Simulation summary

crystal	case	functional	remark	initial-state As 3d binding energy shift due to the defect, for a single atom 2.5 Å from the defect centre [eV]	initial-state contribution to the defect-induced As 3d binding-energy shift ΔEB, averaged over 2 atoms at a distance of 2.9 Å from the defect center [eV]	initial-state As 3d binding energy shift due to the defect, for a single atom 3.1 Å from the defect centre [eV]	initial-state In 3d binding energy shift due to the defect, for a single atom 3.7 Å from the defect centre [eV]	initial-state In 3d binding energy shift due to the defect, for a single atom 3.8 Å from the defect centre [eV]	initial-state Ga 2p binding energy shift due to the defect, for a single atom 3.8 Å from the defect centre [eV]
Al2O3 on arsenic-terminated (001) In0.5Ga0.5As	As on Ga's site with added H (charge +1; 8.8 Å into the In0.5Ga0.5As from the interface; nearest its centre are As at 1.0 Å, H at 1.0 Å and As at 2.5 Å) in a stack	PBEsol on HSE06 geometries	atoms' shifts narrowly missed their lab check; one small model of the interface; the alloy is an ordered stand-in	-0.08	0.58	0.52	0.15	0.16	0.13